Calculated properties

Boltzmann equation in r2SCAN predicts that olivine cadmium orthogermanate has a r2SCAN BTE coherent share of κ_lat at 300 K of 9.44 %, a lattice thermal conductivity anisotropy ratio κ_max/κ_min at 300 K (BTE, r2SCAN) of 1.97, a lattice thermal conductivity along the least conductive direction at 300 K (r2SCAN) of 2.44 W/mK, an average phonon linewidth-to-frequency ratio at 300 K from the Boltzmann transport equation with r2SCAN of 3.29 % and a r2SCAN BTE lattice thermal conductivity at 300 K, averaged over x, y and z of 3.79 W/mK.